DFT results

Calculations on the etch step (*Si)2(*SiF)GeF + HF(g) → (*Si)2GeF2 + *SiHF (HF breaking the Ge-Si dimer bond) on Si₀.₅Ge₀.₅(100)-(2×1) with its dimer atoms each bearing one F (Ge site with initial d(Ge–F) = 1.74 Å and d(Ge–Si) = 2.40, 2.41, 2.46 Å, 1.22 nm² supercell) with rev-vdW-DF2//r2SCAN+rVV10 (remark: not checked against measurements; one random arrangement of the alloy) yield an adsorption energy before reaction (negative if bound) of -0.49 eV. Calculations on the reaction Ga(CH3)3(g) → Ga(CH3)2* + CH3* (dissociative adsorption; Ga(CH3)2 goes to the N atom and CH3 to the In atom) at two bonded surface atoms (bare In and bare N) on clean InN(11-20) (1.40 nm² cell) with ωB97M-V//r2SCAN+rVV10 (remark: not checked against measurements) yield an adsorption energy before reaction (negative if bound) of -2.04 eV and a reaction energy (from the separated reactants to the product) of -2.32 eV. Calculations on the reaction SiH2(NEt2)2 → SiH2(NEt2)* + NEt2* (dissociative adsorption) on bare β-Si3N4(0001) (1.50 nm² supercell) with r2SCAN+rVV10 (remark: not checked against measurements; that state lies past the path's highest saddle) yield an adsorption energy before reaction (negative if bound) of -4.59 eV. Calculations on the reaction O-MoCl4* + H2O2 → O-MoCl3(OOH)* + HCl (co-reactant's ligand exchange; following O-H* + MoCl5 → O-MoCl4* + HCl; the grafted Mo is bonded to one O of the surface) on low-cristobalite SiO₂(101) with 4.9 single silanol groups per square nanometre (1.63 nm² surface cell) with HSE06-D3(BJ)//r2SCAN+rVV10 with a ωB97M-V cluster correction (remark: not checked against measurements) yield an adsorption energy before reaction (negative if bound) of -0.98 eV.